## Ta2VC2Si in I4mm, tetragonal, neutral vacancy on the Ta sublattice (5-fold site), 30-atom supercell
PBEsol results
near-Fermi-level density of states (DOS, window half-width ≈ 0.4 eV): 0.355 states/eV per atom

## ordered Ga0.25Al0.75As in R3m, rhombohedral, neutral vacancy on the Al sublattice (site 3 of 3), in-plane biaxial strain of -2%, (0001) orientation (pseudocubic {111}), 32-atom simulation cell
LDA results
remark: doubtful
net spin magnetisation per cell: 0.000 μ_B
maximum local spin moment: 0.000 μ_B

## TiNbZn2 in P4/mmm, neutral Nb vacancy, 32-atom cell
PBEsol results
near-Fermi-level density of states (DOS, window half-width ≈ 0.4 eV): 0.786 states/eV per atom

## MoAl12 in Im-3, cubic, Ni dopant on an Al site, 8.33% Ni doping
PBEsol results
near-Fermi-level density of states (DOS, window half-width ≈ 0.4 eV): 0.503 states/eV per atom